Calculated properties

compound  space group  functional  result
IrNi5Co2  Immm  DFT-r2SCAN  m(Co) 2.02 Bohr magnetons; m(Ir) 0.58 Bohr magnetons
PuCuRbBr6  C2/c  r2SCAN+U+rVV10  m(Cu) -0.21 Bohr magnetons; m(Pu) 4.30 Bohr magnetons
Y2ScMg  P4/mmm  DFT-r2SCAN  m(Y) 0.13 Bohr magnetons; m(Sc) 0.48 Bohr magnetons; m(Mg) -0.03 Bohr magnetons
HfTiCoIn  P4mm  DFT-r2SCAN  m(Hf) 0.04 Bohr magnetons; m(Ti) 0.36 Bohr magnetons; m(Co) 1.64 Bohr magnetons
bixbyite-type uranium sesquinitride  -  DFT-r2SCAN  m(N) -0.10 Bohr magnetons
LaMnGa3  I-4m2  DFT-r2SCAN  m(Mn) 3.86 Bohr magnetons
Zr2AmF11  Ibam  DFT-r2SCAN  m(Am) 5.49 Bohr magnetons
Am5AgS8  I-4  DFT-r2SCAN  m(Ag) -0.06 Bohr magnetons
LiCdWF8  I-4  r2SCAN+U  m(W) 0.50 Bohr magnetons
C12H14MnN4O14  P-1  r2SCAN+U+rVV10  m(Mn) 4.14 Bohr magnetons
Pt2PdFe  R3m  DFT-r2SCAN  m(Fe) 3.29 Bohr magnetons; m(Pd) 0.28 Bohr magnetons
IrFe14V  Cmmm  DFT-r2SCAN  m(V) -1.94 Bohr magnetons; m(Ir) 0.67 Bohr magnetons
Sc5Ga2Te2  Cmce  DFT-r2SCAN  m(Ga) -0.04 Bohr magnetons
AlCr2VS6  R3  DFT-r2SCAN  m(Al) 0.04 Bohr magnetons; m(V) 1.72 Bohr magnetons
AlIn3Sc12  P4/mmm  DFT-r2SCAN  m(Al) -0.07 Bohr magnetons
Ba4LaMg5  P4/mmm  DFT-r2SCAN  m(La) 0.12 Bohr magnetons